When CrFe3Pd6 in P21/m, no. 11 is calculated with r2SCAN meta-GGA, the plasma frequency is 2.90 eV, the rms Fermi velocity is 2.61 ×10⁵ m/s, the resistivity times mean free path is 21.9 ×10⁻¹⁶ Ω m², the lowest plasma frequency is 2.52 eV, the highest plasma frequency is 3.36 eV and the resistivity times mean free path along best axis is 18.4 ×10⁻¹⁶ Ω m².

When La2GeSe in Pmmn is calculated with r²SCAN+rVV10, the plasma frequency is 1.11 eV, the rms Fermi velocity is 3.19 ×10⁵ m/s, the resistivity times mean free path is 135 ×10⁻¹⁶ Ω m², the lowest plasma frequency is 0.94 eV, the highest plasma frequency is 1.33 eV and the resistivity times mean free path along best axis is 95.3 ×10⁻¹⁶ Ω m².

When lithium superoxide in Immm, no. 71 is calculated with r2SCAN meta-GGA, the plasma frequency is 3.38 eV, the rms Fermi velocity is 3.47 ×10⁵ m/s, the resistivity times mean free path is 16.0 ×10⁻¹⁶ Ω m², the lowest plasma frequency is 2.16 eV, the highest plasma frequency is 4.73 eV and the resistivity times mean free path along best axis is 10.1 ×10⁻¹⁶ Ω m².

We ran r2SCAN meta-GGA on Ca2CoAuN in P4/mmm, no. 123 and found that its plasma frequency is 3.69 eV, its rms Fermi velocity is 4.99 ×10⁵ m/s, its resistivity times mean free path is 19.1 ×10⁻¹⁶ Ω m², its lowest plasma frequency is 3.45 eV, its highest plasma frequency is 4.13 eV and its resistivity times mean free path along best axis is 19.0 ×10⁻¹⁶ Ω m².

When LaFeAl in C2/m, no. 12 is calculated with r2SCAN meta-GGA, the plasma frequency is 1.56 eV, the rms Fermi velocity is 2.33 ×10⁵ m/s, the resistivity times mean free path is 50.9 ×10⁻¹⁶ Ω m², the lowest plasma frequency is 1.39 eV, the highest plasma frequency is 1.66 eV and the resistivity times mean free path along best axis is 44.3 ×10⁻¹⁶ Ω m².

When Zr2Ta3Ir in P63/mmc, no. 194 is calculated with r2SCAN meta-GGA, the plasma frequency is 3.27 eV, the rms Fermi velocity is 3.61 ×10⁵ m/s, the resistivity times mean free path is 18.1 ×10⁻¹⁶ Ω m², the lowest plasma frequency is 3.16 eV, the highest plasma frequency is 3.48 eV and the resistivity times mean free path along best axis is 15.8 ×10⁻¹⁶ Ω m².

We ran r2SCAN meta-GGA on Zr4BiSb in I4mm, no. 107 and found that its plasma frequency is 3.51 eV, its rms Fermi velocity is 4.20 ×10⁵ m/s, its resistivity times mean free path is 18.0 ×10⁻¹⁶ Ω m², its lowest plasma frequency is 2.39 eV, its highest plasma frequency is 3.96 eV and its resistivity times mean free path along best axis is 14.7 ×10⁻¹⁶ Ω m².

When Ta5Nb4In2 in C2/m, no. 12 is calculated with r2SCAN meta-GGA, the plasma frequency is 3.52 eV, the rms Fermi velocity is 3.03 ×10⁵ m/s, the resistivity times mean free path is 13.2 ×10⁻¹⁶ Ω m², the lowest plasma frequency is 2.25 eV, the highest plasma frequency is 4.94 eV and the resistivity times mean free path along best axis is 7.04 ×10⁻¹⁶ Ω m².

We ran r2SCAN meta-GGA on Li4Mn3HfS8 in R-3m and found that its plasma frequency is 1.53 eV, its rms Fermi velocity is 2.15 ×10⁵ m/s, its resistivity times mean free path is 49.7 ×10⁻¹⁶ Ω m², its lowest plasma frequency is 1.14 eV, its highest plasma frequency is 1.69 eV and its resistivity times mean free path along best axis is 42.1 ×10⁻¹⁶ Ω m².

When Sr2Au2Zn in Immm, no. 71 is calculated with r2SCAN meta-GGA, the plasma frequency is 4.23 eV, the rms Fermi velocity is 7.15 ×10⁵ m/s, the resistivity times mean free path is 20.7 ×10⁻¹⁶ Ω m², the lowest plasma frequency is 3.60 eV, the highest plasma frequency is 4.54 eV and the resistivity times mean free path along best axis is 18.7 ×10⁻¹⁶ Ω m².

When Y5In2Ga in Pbam, no. 55 is calculated with r2SCAN meta-GGA, the plasma frequency is 1.75 eV, the rms Fermi velocity is 2.20 ×10⁵ m/s, the resistivity times mean free path is 37.4 ×10⁻¹⁶ Ω m², the lowest plasma frequency is 1.51 eV, the highest plasma frequency is 1.93 eV and the resistivity times mean free path along best axis is 32.9 ×10⁻¹⁶ Ω m².

We ran r2SCAN meta-GGA on La2Pt3Ga2 in Cmcm, no. 63 and found that its plasma frequency is 3.05 eV, its rms Fermi velocity is 4.23 ×10⁵ m/s, its resistivity times mean free path is 24.6 ×10⁻¹⁶ Ω m², its lowest plasma frequency is 2.39 eV, its highest plasma frequency is 3.68 eV and its resistivity times mean free path along best axis is 17.9 ×10⁻¹⁶ Ω m².

When Sr2AgAu in P21/m, no. 11 is calculated with r2SCAN meta-GGA, the plasma frequency is 3.98 eV, the rms Fermi velocity is 5.40 ×10⁵ m/s, the resistivity times mean free path is 18.3 ×10⁻¹⁶ Ω m², the lowest plasma frequency is 3.47 eV, the highest plasma frequency is 4.74 eV and the resistivity times mean free path along best axis is 13.6 ×10⁻¹⁶ Ω m².

When Mn2Au8Al in C2/m, no. 12 is calculated with r2SCAN meta-GGA, the plasma frequency is 4.42 eV, the rms Fermi velocity is 6.85 ×10⁵ m/s, the resistivity times mean free path is 18.2 ×10⁻¹⁶ Ω m², the lowest plasma frequency is 3.55 eV, the highest plasma frequency is 5.26 eV and the resistivity times mean free path along best axis is 13.3 ×10⁻¹⁶ Ω m².

We ran r²SCAN+rVV10 on SrMnC in P4/nmm, no. 129 and found that its plasma frequency is 2.21 eV, its rms Fermi velocity is 3.83 ×10⁵ m/s, its resistivity times mean free path is 39.5 ×10⁻¹⁶ Ω m², its lowest plasma frequency is 0.46 eV, its highest plasma frequency is 2.69 eV and its resistivity times mean free path along best axis is 26.9 ×10⁻¹⁶ Ω m².

We ran r2SCAN meta-GGA on V14MoRu in P4/mmm, no. 123 and found that its plasma frequency is 6.11 eV, its rms Fermi velocity is 3.78 ×10⁵ m/s, its resistivity times mean free path is 5.37 ×10⁻¹⁶ Ω m², its lowest plasma frequency is 6.10 eV, its highest plasma frequency is 6.13 eV and its resistivity times mean free path along best axis is 5.36 ×10⁻¹⁶ Ω m².

We ran r2SCAN meta-GGA on ScHfBi in I4/mmm, no. 139 and found that its plasma frequency is 3.40 eV, its rms Fermi velocity is 3.33 ×10⁵ m/s, its resistivity times mean free path is 15.2 ×10⁻¹⁶ Ω m², its lowest plasma frequency is 2.79 eV, its highest plasma frequency is 3.67 eV and its resistivity times mean free path along best axis is 13.3 ×10⁻¹⁶ Ω m².

When CrRhZnGa in F-43m, no. 216 is calculated with r2SCAN meta-GGA, the plasma frequency is 5.44 eV, the rms Fermi velocity is 7.10 ×10⁵ m/s, the resistivity times mean free path is 12.4 ×10⁻¹⁶ Ω m² and the spin polarisation of current is -16 %.

When LuZnSn2 in P4/nmm, no. 129 is calculated with r2SCAN meta-GGA, the plasma frequency is 5.55 eV, the rms Fermi velocity is 8.45 ×10⁵ m/s, the resistivity times mean free path is 14.3 ×10⁻¹⁶ Ω m², the lowest plasma frequency is 4.39 eV, the highest plasma frequency is 6.04 eV and the resistivity times mean free path along best axis is 12.5 ×10⁻¹⁶ Ω m².

We ran r2SCAN meta-GGA on La3Pd4Ga2 in C2/m and found that its plasma frequency is 3.15 eV, its rms Fermi velocity is 3.85 ×10⁵ m/s, its resistivity times mean free path is 20.7 ×10⁻¹⁶ Ω m², its lowest plasma frequency is 2.40 eV, its highest plasma frequency is 3.96 eV and its resistivity times mean free path along best axis is 14.6 ×10⁻¹⁶ Ω m².

When Sc2Ru5GaSi2 in P4/mbm, no. 127 is calculated with r2SCAN meta-GGA, the plasma frequency is 3.47 eV, the rms Fermi velocity is 3.26 ×10⁵ m/s, the resistivity times mean free path is 15.0 ×10⁻¹⁶ Ω m², the lowest plasma frequency is 2.58 eV, the highest plasma frequency is 4.78 eV and the resistivity times mean free path along best axis is 8.84 ×10⁻¹⁶ Ω m².

We ran r2SCAN meta-GGA on Ti3Ni4P4 in Pm, no. 6 and found that its plasma frequency is 1.20 eV, its rms Fermi velocity is 1.85 ×10⁵ m/s, its resistivity times mean free path is 69.9 ×10⁻¹⁶ Ω m², its lowest plasma frequency is 1.03 eV, its highest plasma frequency is 1.38 eV and its resistivity times mean free path along best axis is 55.4 ×10⁻¹⁶ Ω m².

When Ta3Sn in P4/mmm, no. 123 is calculated with r2SCAN meta-GGA, the plasma frequency is 4.04 eV, the rms Fermi velocity is 3.53 ×10⁵ m/s, the resistivity times mean free path is 11.9 ×10⁻¹⁶ Ω m², the lowest plasma frequency is 3.73 eV, the highest plasma frequency is 4.60 eV and the resistivity times mean free path along best axis is 9.59 ×10⁻¹⁶ Ω m².

When Sc5Pt4Si6 in Immm, no. 71 is calculated with r2SCAN meta-GGA, the plasma frequency is 2.24 eV, the rms Fermi velocity is 3.45 ×10⁵ m/s, the resistivity times mean free path is 37.8 ×10⁻¹⁶ Ω m², the lowest plasma frequency is 1.43 eV, the highest plasma frequency is 2.99 eV and the resistivity times mean free path along best axis is 23.9 ×10⁻¹⁶ Ω m².